crystal; symmetry; system; theory; remark; result
1T-SiTe2; -; substitutional Au on the Si site, 25% Au; LDA; -; density of states within about 0.4 eV of the Fermi level 0.545 states/eV per atom
Pt4Pd3Sb; C2/m; Pb substituting for Sb, 1 in 4; r²SCAN; doubtful: the k-mesh, or the interpolation on it, may be too coarse; density of states within about 0.4 eV of the Fermi level 0.967 states/eV per atom
Ge4Nb2Sb4TaV; #107; -; r²SCAN; -; "density of states within about 0.4 eV of the Fermi level 0.268 states/eV per atom; energy of mixing from NbVGe2Sb2 and NbTaGe2Sb2 in the P4mm structure 5.146 meV/atom"
LiY intermetallic; #65; -; PBEsol; -; density of states within about 0.4 eV of the Fermi level 1.238 states/eV per atom
VPdS2; P-6m2; neutral V vacancy, 36-atom cell; HSE06; -; density of states within about 0.4 eV of the Fermi level 0.337 states/eV per atom
titanium vanadium nitride TiVN2; #123; -; SCAN; -; density of states within about 0.4 eV of the Fermi level 0.646 states/eV per atom
Mg2LaCo9 intermetallic; #12; neutral La-on-Mg antisite defect, 36-atom cell; r²SCAN; -; "density of states within about 0.4 eV of the Fermi level 0.856 states/eV per atom; spin polarisation near the Fermi level -62.38 %; net spin moment of the cell 40.93 μB; largest spin moment on one atom 1.814 μB"
PSSe2Y4; #10; substitutional Sb on the P site, 1 in 4; HSE06; -; density of states within about 0.4 eV of the Fermi level 0.325 states/eV per atom